Calculated properties

the V-W-Al compound V14WAl (Cmmm) was studied in DFT-r2SCAN (remark: metallic, and in good metals electrons carry most of the heat), where its Pugh's ductility index (B/G) equals 2.72, its longitudinal sound velocity equals 5.67 km s⁻¹, its speed of sound (transverse waves) equals 2.82 km s⁻¹, its Debye velocity equals 3.16 km s⁻¹, its TD equals 393 K and its glass limit of κ_lat equals 1.1 W/(m·K).